Simulation summary

## HfZrC (C2/m, monoclinic)
r2SCAN meta-GGA results
atomic volume: 16.8 Å3/atom

## Sr3CaIrO6 (R-3c, rhombohedral)
r2SCAN meta-GGA results
atomic volume: 14.3 Å3/atom